α-cristobalite SiO2(101) with 4.9 single silanols per nm², band of the bend of OH bonded to Si (mixed with the Si-O stretch of OH bonded to Si; motion of the slab's own bonds; the lower in wavenumber of 2 such; 2 modes per cell) at the reacting site after the step O-SiMe3* + MoO2Cl2 → O-MoO2Cl* + SiMe3Cl (earlier: SiMe3(NMe2) binds at O-H and loses NMe2 as HNMe2), 1.6 nm² cell / r²SCAN+rVV10 (remark: not checked against measurements; the product may have lower forms; less sure, as it couples to atoms that were held) / infrared intensity (per cell, field normal to the surface): 54 km/mol